Computed values

RhZrSbSe₅ in Pm, without spin polarization
functional: r2SCAN+rVV10
calculated band gap: 0.43 eV

AlNb₃O₆ in P6̄2m
functional: r²SCAN
cell volume per atom: 11.3 Å3/atom